First-principles data

Zr3Te4 (space group C2/m), (10-1) surface, outermost layer Zr, subsurface Te and Te / r²SCAN+rVV10 / work function: 3.58 eV
Zn2TeS (space group Cm), Al on Zn's site, site 2a at 0 0 0 / HSE06 / transition level above valence band (+1/0): 2.08 eV / transition level below conduction band (+1/0): 0.02 eV